r²SCAN gives Al3InN3As (Pm, No. 6) (at a pressure of 8 GPa) a longest distance from In to its first shell of neighbours of 2.479 Å and a change in volume of -5.059 %.

r²SCAN gives ZnLiRbF6 (P312, No. 149) (under uniaxial strain of +1.5% in the [0001] direction, other dimensions fixed) a mean distance to the nearest neighbour of 2.000 Å, a shortest distance from Zn to its first shell of neighbours of 1.887 Å and a longest distance from Zn to its first shell of neighbours of 1.887 Å.

optB88-vdW gives RuHf2Mg3 (P4/mmm, No. 123) a density of states within about 0.2 eV of the Fermi level of 0.886 states/eV per atom.

PBEsol predicts that Na2NiO2 (R-3m) (on the lattice of Ag2NiO2) has a density of states within about 0.2 eV of the Fermi level of 0.537 states/eV per atom, a spin polarisation near the Fermi level of 84.76 % and a largest spin moment on one atom of 0.899 μB.